First-principles data

At the HSEsol level, a two-dimensional (2D) nanosheet of BiSbSe3 (in-plane strain: +2%, biaxial) shows a calculated smallest direct gap of 1.137 eV. At the PBEsol level, FeCoSn2 (P6/mmm) (+3.6% biaxial strain in the (0001) plane, other dimensions held) shows a density of states within about 0.4 eV of the Fermi level of 0.900 states/eV per atom, a spin polarisation near the Fermi level of -10.54 % and a largest spin moment on one atom of 2.210 μB.